Computed values

Task: estimate the r²SCAN+rVV10 result for a neutral N vacancy (site 1 of 2) in Zr8Ga4CN3 [P-3m1] (48-atom cell).
Answer: electronic DOS in a window of about ±0.4 eV centered on the Fermi energy 0.392 states/eV per atom

Task: estimate the optPBE-vdW result for a Se-on-Cu substitution in Ca$_{2}$CuO$_{3}$ [Immm, no. 71] (site fraction 1/5).
Answer: electronic DOS in a window of about ±0.4 eV centered on the Fermi energy 0.122 states/eV per atom

Q: What does r²SCAN+SOC give for a neutral Sr self-interstitial in SrAg$_{3}$Se$_{3}$ [R$\bar{3}$, no. 148] (supercell size: 28 atoms)?
A: The electronic DOS in a window of about ±0.4 eV centered on the Fermi energy is 0.453 states/eV per atom.

Task: estimate the LDA result for Ge substituting for Al in ScAl2Si [P4/mmm] (1 in 16).
Answer: electronic DOS in a window of about ±0.4 eV centered on the Fermi energy 0.404 states/eV per atom

Task: estimate the SCAN+rVV10 result for a La-on-Ti substitution in δ′-Ti$_{2}$N [I4$_{1}$/amd, no. 141] (site fraction 1/20).
Answer: electronic DOS in a window of about ±0.4 eV centered on the Fermi energy 0.537 states/eV per atom

Q: What does HSE06 give for a neutral Rh-on-Ta antisite in TaRhCu$_{2}$ [I$\bar{4}$m2, no. 119] (supercell size: 36 atoms)?
A: The electronic DOS in a window of about ±0.4 eV centered on the Fermi energy is 0.331 states/eV per atom.

Task: estimate the PBEsol result for Co$_{3}$Ni$_{2}$AgAl$_{15}$ [Cm, no. 8].
Answer: electronic DOS in a window of about ±0.4 eV centered on the Fermi energy 0.467 states/eV per atom, DOS spin polarization near E$_{F}$ -9.98 %, maximum spin magnetic moment on a single atom 0.518 Bohr magnetons and mixing energy relative to CoNiAl$_{5}$ and CoAgAl$_{5}$ in the R3m structure 11.13 meV per atom

Task: estimate the LAK result for a neutral Al-on-Ru antisite (next to 6 Al and 2 Ti) in TiRu$_{6}$Al$_{5}$ [I4/mmm, no. 139] (supercell size: 24 atoms) (remark: doubtful).
Answer: electronic DOS in a window of about ±0.4 eV centered on the Fermi energy 0.449 states/eV per atom